Calculated properties

## Cd5Hg3Se2Te6 (space group Pmm2), Sb substituting for Te (site 2 of 4), 1 in 12
r2SCAN results
substitution energy: 1.48 eV

## monoclinic Cd2Hg3Se3Te2 (space group #8), substitutional P on the Se site (site 3 of 3), 1 of 9 replaced
N12 results
substitution energy: 1.33 eV

## tetragonal SrMg6Sn2 (space group #123), substitutional Sb on the Sn site, 1 of 8 replaced
SevenNet-0 (machine-learned potential) results
substitution energy: -0.46 eV

## tetragonal Hf2Ge (space group #140), substitutional Mn on the Ge site, 1 of 8 replaced
PBEsol results
substitution energy: 2.64 eV

## hexagonal Mg4IrRhSn2 (space group #187), substitutional Ni on the Rh site, 1 of 4 replaced
BLYP results
remark: doubtful: it includes the strain energy of another functional's geometry
substitution energy: 0.72 eV

## cubic TiTaWAl (space group #216), substitutional Sc on the Ti site, 1 of 8 replaced
r2SCAN results
substitution energy: 0.33 eV

## tetragonal CoPtZn2 (space group #123), substitutional Al on the Zn site, 1 of 16 replaced
r2SCAN+rVV10 results
substitution energy: -0.80 eV

## pyrite-type PdN2 (space group Pa-3), H substituting for N, 1 in 32
r2SCAN+D3(BJ) results
remark: doubtful
substitution energy: 0.80 eV